We ran r²SCAN on cubic In2CdS4 (Fd-3m, cubic) and found that its net spin moment is 0.0 Bohr magnetons per atom.

We ran PBE on cubic RuK2Cl6 (Fm-3m, cubic) and found that its net spin moment is 0.2 Bohr magnetons per atom.

We ran r²SCAN on orthorhombic AgCs5Te2Se (Cccm, orthorhombic) and found that its net spin moment is 0.0 Bohr magnetons per atom.

We ran r²SCAN on rhombohedral Sn3Ba3KCl13 (R3, rhombohedral) and found that its net spin moment is 0.0 Bohr magnetons per atom.

We ran PBE on tetragonal Rh2Ru5Zr4As6 (I-4m2, tetragonal) and found that its net spin moment is 0.0 Bohr magnetons per atom.

When SrNi5Sb3 (Cmcm) is calculated with r²SCAN, the net spin moment is 0.0 Bohr magnetons per atom.

When triclinic Mn6O7 (P-1, triclinic) is calculated with r²SCAN, the net spin moment is 0.0 Bohr magnetons per atom.

When monoclinic Sc3Y2O7 (C2/m, monoclinic) is calculated with PBE, the net spin moment is 0.0 Bohr magnetons per atom.

When tetragonal IrLaSi (I4_1md, tetragonal) is calculated with PBE, the net spin moment is 0.0 Bohr magnetons per atom.

When monoclinic FeAs2O7 (C2, monoclinic) is calculated with r2SCAN+U (remark: the magnetic order is undecided), the net spin moment is 0.4 Bohr magnetons per atom.

We ran r²SCAN on Y2ZnGe (Pmc21) and found that its net spin moment is 0.2 Bohr magnetons per atom.

When UPtSn (F-43m) is calculated with r²SCAN, the net spin moment is 0.0 Bohr magnetons per atom.

We ran r2SCAN+rVV10 on CsCaBi (Cmcm) and found that its net spin moment is 0.0 Bohr magnetons per atom.

We ran r²SCAN on monoclinic YGd15O20Se4 (Pm, monoclinic) and found that its net spin moment is 0.0 Bohr magnetons per atom.

We ran r2SCAN+rVV10 on monoclinic Mn2CsAsPo (C2/m, monoclinic) and found that its net spin moment is 0.0 Bohr magnetons per atom.

When TlCd2AuTe3 (P63/mmc) is calculated with r2SCAN+rVV10, the net spin moment is 0.0 Bohr magnetons per atom.

We ran r²SCAN on orthorhombic PtSiS (Pbca, orthorhombic) and found that its net spin moment is 0.0 Bohr magnetons per atom.

We ran r²SCAN on cubic Be3N2 (Pn-3m, cubic) and found that its net spin moment is 0.0 Bohr magnetons per atom.

We ran r²SCAN on hexagonal AlMgY (P-62m, hexagonal) and found that its net spin moment is 0.0 Bohr magnetons per atom.

When stannite-type SnFeAg2S4 is calculated with r²SCAN, the net spin moment is 0.0 Bohr magnetons per atom.

We ran PBE on hexagonal AuGdSi (P6_3/mmc, hexagonal) and found that its net spin moment is 2.4 Bohr magnetons per atom.

We ran r2SCANh on tetragonal ZnLi2O2 (I-42d, tetragonal) and found that its net spin moment is 0.0 Bohr magnetons per atom.

When monoclinic CrRb2I4 (P2_1/c, monoclinic) is calculated with r2SCAN+rVV10, the net spin moment is 0.0 Bohr magnetons per atom.

We ran r²SCAN on Zr3S4 (Cmmm) and found that its net spin moment is 0.0 Bohr magnetons per atom.